Simulation summary

* trigonal Cl6HfK2 (space group No. 162): HSEsol formation enthalpy -2.1 eV atom⁻¹ [observed: Cl6HfK2 (Fm-3m): formation enthalpy = -1957 kJ/mol (298 K)]